indium sesquioxide (Pnma, orthorhombic)
functional: DFT (PBE)
total-energy difference E − E_Pbcn: 176.1 meV per atom

BiScAl₂O₆ (I4̄2m, tetragonal)
functional: PET-OMAD-S+D3(BJ) (machine-learned potential)
average volume per atom: 9.8 A^3/atom

rock salt magnesium selenide
functional: DFT (PBE)
remark: without LO-TO splitting
highest-frequency Γ mode without LO–TO splitting: 174 1/cm

TiTaO₄ (I4̄m2, tetragonal), -1% uniaxial strain along [100]
functional: revPBE
D(E) averaged from about 0.2 eV below to about 0.2 eV above EF: 0.640 states/eV per atom
spin polarization around the Fermi energy: 88.91 %
largest local magnetic moment (spin contribution): 0.693 μ_B